crystal	symmetry	theory	result
Rb₃PuF₇	Cm	hybrid DFT (HSE06)	calculated band-gap energy 4.17 eV
BaSr₄Pd	C2/c	DFT (r2SCAN)	G 7.9 GPa; tensile modulus 19.5 GPa; lateral contraction ratio ν 0.24; theoretical density 3.32 g/cc; bulk modulus (K) 12.1 GPa; A^U 0.74
Y₄MgRu₂Cu	R3̄m	DFT (r2SCAN)	R(450 nm) 46 %; R(550 nm) 48 %; R(633 nm) 49 %; R(650 nm) 50 %
KGdP4O12	P21	hybrid DFT (HSE06)	calculated band-gap energy 7.39 eV